Computed values

Within DFT-LDA, SnZnO2 (P4mm) (remark: doubtful) is found to have a harmonic mean of the directional hole effective masses of 1.645 m0.
Mg2CdZnO4 (P4/mmm) (at 6 GPa) was studied in GGA-PBEsol, where its minimum optical phonon frequency ω_min at the Γ point (imaginary modes negative) equals 111.6 1/cm.